[r²SCAN+D3(BJ)] ordered HfSe0.5Te1.5 (Pm): length of lattice vector a = 6.690 Å, unit-cell parameter b = 3.918 Å, c-axis length = 6.782 Å, ρ_calc = 7.649 g/cm³, average nearest-neighbor distance = 2.774 Å, ∠(a, c) of the conventional cell = 90.36 deg
[LDA] W-Mo compound W2Mo (I4/mmm), (110) slab, film thickness 11.1 Å: vacuum work function = 4.97 eV
[LDA] Rb2NaHgF6 (rubidium sodium mercury fluoride) (Fm-3m) (remark: doubtful: the average over energy may be far from the value at the Fermi level itself, and can even change the other way): N(E) within ~0.4 eV of EF = 0.495 states/eV per atom
[rVV10] W2VSnS8 (tungsten vanadium tin sulfide) (Cm): N(E) within ~0.4 eV of EF = 0.470 states/eV per atom